r2SCAN predicts that defect complex of an oxygen vacancy and an added hydrogen atom near the a-SiO2/a-InGaZnO4 heterointerface (model 2) (6.6 Å into the amorphous InGaZnO4 from interface 1) (remark: one site in one model; one charge is only metastable; the glass itself may hold the carrier; the passivant doesn't stay bonded at the defect; includes a wider rearrangement of the stack; its depth differs with its charge; the same calculation in HSE06 missed its lab check) has a defect level (+3/+1) above EV of a-InGaZnO4 of 1.98 eV. HISS predicts that vacant O site near the boundary between non-crystalline Al2O3 and non-crystalline InGaZnO4 (5.1 Å into the amorphous Al2O3 from interface 1, at a site bonded to 4 Al) (remark: one site in one model; one charge is only metastable; the same calculation in HSE06 missed its lab check) has a defect level (+1/0) above EV of a-InGaZnO4 of 4.06 eV. TASK gives an O vacancy near the interface of amorphous HfO2 on amorphous InGaZnO4 (6.3 Å into the amorphous InGaZnO4 from interface 1, at a site bonded to 2 Ga + 1 In) (remark: one site in one model; the glass itself may hold the carrier; a nearby site is lower; a lower state of another sort isn't counted; includes a wider rearrangement of the stack; not converged with the cell's size; a lower structure may be missing; the same calculation in HSE06 missed its lab check) a defect level (+2/0) above EV of a-InGaZnO4 of 1.58 eV.